Computed values

When a slab cut parallel to the (110) plane of EuIn₄ (around 9 angstroms thick, outermost indium swapped out for thallium) is calculated with GGA-PBEsol, the calculated E_gap is 0.00 eV.
We ran SG4 on Ti6CuTe2 [P-62m] and found that its density of states within about 0.4 eV of the Fermi energy is 0.882 states/eV per atom.
When Ti3Te2 [I4/mmm] is calculated with r2SCAN+rVV10 (remark: doubtful: it includes the strain energy of another functional's geometry), the formation energy per atom is -0.64 eV/atom.
When an ordered Mg₀.₅Cd₀.₂₅Hg₀.₂₅Se(11-20) slab [P3m1] (10.7 Å thick film) is calculated with r²SCAN, the ionization potential is 5.89 eV.